HSE06 predicts that a Pd$_\text{i}$ center in cubic La$_2$O$_3$ [Ia-3, no. 206] (remark: a lower state may be missing; less sure for a partly filled d or f shell; r2SCAN misplaces the host's 4f levels; a charge may not be stable; the host's gap may be too narrow; this method missed its lab check) has a transition level above valence band (+2/+1) of 2.08 eV, a transition level below conduction band (+2/+1) of 2.86 eV, a transition level above valence band (+1/0) of 2.10 eV and a transition level below conduction band (+1/0) of 2.85 eV. LDA on r2SCAN+rVV10 geometries predicts that Y(Hf) substitutional point defect at the 180° domain wall with (010) wall plane in FE orthorhombic Pca2_1 Hf$_{0.5}$Zr$_{0.5}$O$_2$ (with the tetragonal pattern kept and the polar layers in register, cations ordered in planes that alternate along c, at -1% biaxial strain across the polar axis, charge -1, defect at (0, 0, 0) of the non-polar parent's cell, one defect per 53 Å² of wall) (remark: not checked against measurements; the wall slides freely from some places; the wall is held partway through a step, so it depends on the defects' spacing; uncorrected for its images' field, which can attract the wall) has a binding energy to the wall (positive if they attract) of 0.409 eV. ωB97M-V/SMD//B3LYP-D4 gives the aqueous reaction H2O + Ge(OH)(OGeOH) → Ge(OH)2 + Ge(OH)2 (undissociated molecules at 1 mol/L in pure water, no explicit solvent) (remark: checked against only a few measurements) a Gibbs energy of reaction at 25 °C of -6.4 kJ/mol and an electronic energy of reaction of 5.4 kJ/mol. HSE06 gives As$_\text{Ga}$-V$_\text{Ga}$ in cubic AsGa (charge -2, spin 1/2, about Cs symmetry, nucleus: Ga with 4 As at 2.45 to 2.46 Å, 10.23 Å from the atom with the most spin, mean of 2 alike) (remark: the isotropic part lacks core polarization) a principal ⁶⁹Ga hyperfine value (smallest in size) of 47.9 MHz, a principal ⁶⁹Ga hyperfine value (middle in size) of 48.2 MHz and a principal ⁶⁹Ga hyperfine value (largest in size) of 52.0 MHz. PBEsol gives Se$_\text{P}$-V$_\text{P}$ in cubic GaP (in the lowest form on its migration path) (remark: a rival form or path lies close; not checked against measurements) a relaxation volume (charge -2, Fermi level at the valence band top) of -7.5 Å³ and a relaxation volume (charge -2, Fermi level at the conduction band bottom) of -0.7 Å³. r2SCAN with half a core hole gives an O atom (of a hydroxyl; neighbours In at 2.22 Å (which has 5 O), In at 2.30 Å (6 O), In at 2.38 Å (6 O); H at 0.980 Å; 0.98 Å from the defect) at interstitial H (charge +1; as a hydroxyl; nearest metals In at 2.4 Å, In at 2.6 Å, In at 2.7 Å, In at 2.9 Å and In at 3.0 Å) in In$_2$O$_3$ in the amorphous state (1 eV broadening, energy scale calibrated to ZnO's measured peak) (remark: such values missed their lab check; a learned potential made the glass) an onset of the O K-edge absorption (where the cross-section reaches 0.25 Mb) of 532.91 eV, a centroid of the O K-edge absorption (over 528 to 548 eV) of 539.76 eV, a peak energy of the O K-edge absorption (1st of 2 peaks) of 535.0 eV and a peak energy of the O K-edge absorption (2nd of 2 peaks) of 538.5 eV. rev-vdW-DF2 predicts that cyclo[CCHCHCHCH] adsorbed on Si-terminated MnP-type RhSi(011) (axes b < a < c) precovered with 12.6 Si per nm² (1.58 nm² cell) (remark: this method missed its lab check on clean surfaces; the surface itself rearranges; the search may have missed a lower arrangement of the layer) has a formation energy (against CH4(g) and H2(g)) of 5.34 eV and a change in adsorption energy from the clean surface (positive if weaker) of -0.23 eV. PBEsol on r2SCAN geometries gives Ag on Al's site in Ru2Al3 [I4/mmm] (the lowest of the inequivalent sites) (remark: not checked against measurements) a solution energy (against bulk Ag and bulk Al) of 2.44 eV. ωB97X-D3(BJ) gives the gas-phase protolysis SiH(N(CH3)2)3 + PH3 → CH3N(CH3)SiH(PH2)N(CH3)CH3 + HN(CH3)2 a reaction entropy at 298 K and 1 bar of 33.6 J/(mol K) and a zero-point contribution to the reaction enthalpy of 9.8 kJ/mol. r2SCAN+rVV10 on rev-vdW-DF2 geometries gives an ordered monolayer of the carboxylic acid C13H26O2 (R-COOH → RCOO* + ½ H2, R = dodecyl) on bare Ir(111) (4.49 molecules per nm², 2 per cell) (remark: this kind of calculation missed its lab check; such changes were mostly too negative) a change in work function on coating of -2.01 eV. PBEsol on HSE06 geometries predicts that F on O's site next to La on Zr's site in monoclinic ZrO2 [P21/c] (charge +1, spin 1/2, on the O site with 3 Zr at a mean 2.09 Å, about C1 symmetry, nucleus: Zr with 7 O at 2.03 to 2.47 Å, 2.06 Å from the atom with the most spin) (remark: a lower, rearranged state exists) has a quadrupole coupling eQVzz/h of ⁹¹Zr of 28.4 MHz and a net spin on the atom (in its Voronoi cell) of -0.010 electrons. HSE06 ΔSCF on r2SCAN+rVV10 geometries predicts that an O atom (bonded to Mo, and to Ti of the surface) of intact adsorbed MoO2Cl2 on hydroxylated anatase TiO$_2$ (001) facet with 4.7 singly coordinated OH groups per nm² (coverage 0.78 per nm²) (remark: its lab check passed, but had no case like this; the real surface's full reconstruction is left out) has a core-level O 1s binding energy (from the vacuum level of the adsorbate-free surface, calibrated to one measured line) of 536.96 eV and a core-level O 1s binding-energy shift (relative to the substrate's own line) of 1.21 eV. RPBE//r2SCAN+rVV10 gives a neutral Ge atom on In's site in clean InP(110) surface (1.47 nm² cell) (remark: r2SCAN+rVV10 missed its lab check; may include the trapping of the dopant's carrier) a segregation energy from the sixth atomic layer to the top atomic layer (negative if favourable) of -0.52 eV, a segregation energy from the sixth atomic layer to the second atomic layer (negative if favourable) of -0.17 eV, a segregation energy from the sixth atomic layer to the third atomic layer (negative if favourable) of -0.14 eV and a segregation energy from the sixth atomic layer to the fourth atomic layer (negative if favourable) of 0.00 eV. PBEsol predicts that Y-doped layered hexagonal AlN (33.3% of cation sites, layers held flat) (clamped to the wurtzite phase's (0001) plane at 0% biaxial strain, one quasi-random Al32Y16N48 cell) (remark: not checked against measurements) has an energy relative to the wurtzite film of 296.8 meV per formula unit. G0W0@ωB97X-D3(BJ)//ωB97X-D3(BJ) gives gaseous Ta(NtBu)(NMe2)3 (name: (tert-butylimido)tris(dimethylamido)tantalum) (remark: not checked against measurements) a binding energy of occupied level 1 (counted from the highest, with levels of like energy grouped) of 7.6 eV, a binding energy of occupied level 2 (counted from the highest, with levels of like energy grouped) of 8.2 eV, a binding energy of occupied level 3 (counted from the highest, with levels of like energy grouped) of 8.9 eV, a binding energy of occupied level 4 (counted from the highest, with levels of like energy grouped) of 11.3 eV, a binding energy of occupied level 5 (counted from the highest, with levels of like energy grouped) of 11.7 eV and a binding energy of occupied level 6 (counted from the highest, with levels of like energy grouped) of 11.8 eV. r2SCAN ΔSCF on r2SCAN+rVV10 geometries predicts that a C atom (in C5H5MgO3; bonded to H, 2 C and Mg) of the adsorbed product of the step O-Mg(C5H5)* + O3 → O-Mg(C5H5O3)* (earlier: MgCp2 binds at O-H and loses Cp as CpH) on hydroxyl-covered MgO(111) bearing 13.1 bridge-bonded OH per nm² (coverage 1.09 per nm²) (remark: not checked against measurements; the product may have lower forms) has a core-level C 1s binding-energy shift (relative to C bonded to H, 2 C and Mg in gaseous MgCp2) of -3.37 eV, an initial-state part of the C 1s shift (relative to C bonded to H, 2 C and Mg in gaseous MgCp2) of -2.52 eV and a final-state (screening) part of the C 1s shift (relative to C bonded to H, 2 C and Mg in gaseous MgCp2) of -0.85 eV. B3LYP-D4/C-PCM with no outer waters gives WOF$_4$(H$_2$O)⁻ (aq) (distorted octahedral, doublet) a O-H bond length of the most positive H of 0.972 Å, a zero-point energy of 91.6 kJ/mol and a coordination number of W of 6. HSE06 on r2SCAN geometries gives wurtzite CdS, space group P6₃mc (No. 186), doped with I at 2.78% of the S sites (5.5×10^20 cm^-3) (periodic array of neutral dopants, at the undoped r2SCAN+rVV10 lattice, no spin-orbit coupling) (remark: not checked against measurements) a number of free electrons per dopant of 1 and a computed band gap of the undoped host of 2.215 eV. HSE06 on r2SCAN geometries predicts that an O atom (neighbours Ga at 1.86 Å (which has 4 O), Ga at 1.92 Å (5 O), In at 2.03 Å (5 O); 2.39 Å from the defect) at interstitial H (charge -1; as H on metal; nearest metals Ga at 1.6 Å, Ga at 2.1 Å, In at 2.9 Å, Ga at 3.0 Å and Ga at 3.0 Å) in amorphous ternary oxide containing indium and gallium in a mole ratio of 1 to 5 (remark: such values missed their lab check; a learned potential made the glass; usually not the lowest form at this charge) has a quadrupole coupling C_Q of ¹⁷O of 6.96 MHz and a field-gradient asymmetry η of 0.35. ωB97M-V//ωB97X-D3(BJ) gives the gas-phase abstraction Nb((CH3)3CN)(N(CH3)2)3 + OH → Nb(CH3C(CH2)(CH3)N)(N(CH3)2)3 + H2O (remark: this method missed its lab check on activation energies) an activation enthalpy at 298 K (from separated reactants, doublet path) of -10.6 kJ/mol. r2SCAN+rVV10 on rescaled rev-vdW-DF2 geometries gives a single hafnium solute atom on a substitutional site 1.4 Å below the (100) surface of molybdenum (remark: the same calculation in rev-vdW-DF2 missed its lab check on pure metals; run without spin, though it may be magnetic) a substitution energy (Hf taken from solid Hf, Mo returned to solid Mo) of -0.11 eV and a segregation energy (from the like site 4.6 Å deep, negative if this site is favored) of -0.06 eV. r2SCAN+rVV10 predicts that the band of the symmetric Al-C stretch of CH3 bonded to Al (3 modes per cell) at the reacting site after the step O-SiMe3* + Al2Me6 → O-Al2Me5* + SiMe4 (earlier: SiMe3(NMe2) binds at O-H and loses NMe2 as HNMe2) on hydroxylated α-Al2O3(0001), with 15.3 bridging OH per nm² (1.4 nm² cell) (remark: not checked against measurements; the product may have lower forms; less sure, as it couples to atoms that were held) has an infrared intensity (per cell, field normal to the surface) of 9.3 km/mol. r2SCAN gives polar orthorhombic ZrO$_2$ (space group Pca2_1) with 6.25% of the cations replaced by Sc and 3.12% of the anions replaced by H (stress-free, one quasi-random Zr30Sc2O62H2 cell, single domain, axis 1 the long one and 3 along the polarization as counted from fluorite) (remark: not checked against measurements) an elastic constant C11 of 348 GPa, an elastic constant C22 of 376 GPa, an elastic constant C33 of 376 GPa, an elastic constant C23 of 124 GPa, an elastic constant C13 of 101 GPa and an elastic constant C12 of 132 GPa. r2SCAN+rVV10 gives monolayer MoTe$_2$ with an adsorbed Re_6 cluster (lowest heaped or upright form) a shortest Re-Re distance within the cluster of 2.43 Å, a shortest distance to a surface Te atom of 2.65 Å, a net Bader charge on the cluster of 0.47 e, a net Hirshfeld spin moment on the cluster of 1.8 μB and an adhesion energy against the free cluster frozen in this shape (positive if bound) of 5.53 eV.